Calculated properties

When a tungsten-for-tin substitution (W_{Sn}) in stannite silver zinc tin sulfide (1 in 4) is calculated with r²SCAN+rVV10 (remark: doubtful: the moment doesn't fit the electron count, so bands are partly filled on this k-mesh), the calculated electronic gap between occupied and empty levels is 0.000 eV.
We ran rVV10 on a neutral Te vacancy (site 4 of 4) in MoVTe4 in P-3m1 (36-atom cell) (remark: doubtful: the moment doesn't fit the electron count, so bands are partly filled on this k-mesh) and found that its calculated electronic gap between occupied and empty levels is 0.000 eV.
We ran DD-r²SCANH on a copper-for-lead substitution (Cu_{Pb}) in Pb3Ga3Ge2SbO14 in P321, trigonal (1 in 6) and found that its calculated electronic gap between occupied and empty levels is 4.029 eV, its net spin magnetisation per cell is 1 μ_B and its maximum local spin moment is 0.783 μ_B.
When a bismuth-for-titanium substitution (Bi_{Ti}) in TiPdSi in Pnma, orthorhombic (1 in 8) is calculated with TPSS, the calculated electronic gap between occupied and empty levels is 0.000 eV.
We ran DFT (PBEsol) on Zn4NiP7 in P1, triclinic (middle pair) and found that its calculated electronic gap between occupied and empty levels is 0.157 eV.
When Ca substituting for Mo in 2H-MoTe2 in P63/mmc (1 in 8) is calculated with DD-PBE0 (remark: doubtful: the moment doesn't fit the electron count, so bands are partly filled on this k-mesh), the calculated electronic gap between occupied and empty levels is 0.000 eV, the net spin magnetisation per cell is 1.5 μ_B and the maximum local spin moment is 0.268 μ_B.
When a neutral potassium self-interstitial (K_{i}) in KBaVF6 in P3m1, trigonal (27-atom cell) is calculated with HISS, the calculated electronic gap between occupied and empty levels is 0.876 eV, the net spin magnetisation per cell is 7 μ_B and the maximum local spin moment is 2.345 μ_B.
We ran DFT (LDA) on S substituting for N in Na5MoNO4 in Cmcm (1 in 4) and found that its calculated electronic gap between occupied and empty levels is 0.206 eV.
When N substituting for O (site 8 of 8) in MgZn3W4O16 in P2 (1 in 32) is calculated with DFT (r2SCAN), the calculated electronic gap between occupied and empty levels is 0.998 eV.
We ran SCAN+rVV10 on ordered Sn0.3Ge0.1Si0.6 in Cm, monoclinic and found that its calculated electronic gap between occupied and empty levels is 0.132 eV.
We ran DD-r²SCANH on a molybdenum-for-magnesium substitution (Mo_{Mg}) in MgVO3 in Cmcm, orthorhombic (16.7% Mo) and found that its calculated electronic gap between occupied and empty levels is 2.045 eV, its net spin magnetisation per cell is 8 μ_B and its maximum local spin moment is 2.042 μ_B.
We ran DFT (PBEsol) on PdGeS in Pca21, orthorhombic and found that its calculated electronic gap between occupied and empty levels is 0.162 eV.
When Rh substituting for Zn in spinel ZnGa2O4 in Fd-3m (1 in 4) is calculated with DFT (LDA), the calculated electronic gap between occupied and empty levels is 0.480 eV.
We ran DFT (PBEsol) on In5AlAs5Sb in P3m1, trigonal and found that its calculated electronic gap between occupied and empty levels is 0.000 eV.
When a copper-for-magnesium substitution (Cu_{Mg}) in magnesium acetylide in P42/mnm, tetragonal (1 in 16) is calculated with DFT (PBEsol), the calculated electronic gap between occupied and empty levels is 0.449 eV.
When a tin-for-antimony substitution (Sn_{Sb}) (site 4 of 6) in a sheet of Sb2SSeTe (1 in 18) is calculated with optB86b-vdW, the calculated electronic gap between occupied and empty levels is 0.000 eV.